Calculated properties

YMnC2 (P63/mmc), (11-20) surface, 5.0 Å film by DFT-PBEsol (remark: doubtful: the cells may differ in a second way, such as a distortion that only some of them made, so their differences needn't come from the stated change) -> surface energy γ 1.91 J/m^2
orthorhombic ScAgSnS₄ (Imma) by SOGGA11 -> average volume per atom 23.5 Å3/atom
cubic RhIn₂ (311) (Fm3̄m), 11.4 Å thin film by DFT-HSE06 (remark: doubtful: it includes the strain energy of another functional's geometry) -> surface energy γ 1.22 J/m^2
orthorhombic Pb₄SnSe₂Te₃ (010) (Imm2), 12.6 Å thin film by DFT-r2SCAN (remark: doubtful: the k-points may have missed a band edge, or a crossing of bands) -> electron affinity χ 3.31 eV
monoclinic ZnMoF₆ (C2/m), sheet, 2-layer slab by DFT-r2SCAN -> net magnetization 0.25 μB per atom
YIrZn (Cmcm), (100) surface, 8.3 Å film by DFT-HSE06 (remark: doubtful: it includes the strain energy of another functional's geometry) -> surface energy γ 1.43 J/m^2
NiBi2 (Pa-3), (110) surface, 9.2 Å film by DFT-r2SCAN -> density of states within about 0.4 eV of the Fermi energy 0.555 states/eV per atom
B3 ZnO, O-site H, 1 in every 16 substituted by MACE-MPA-0+D3(BJ) (machine-learned potential) -> substitution energy E_sub 3.76 eV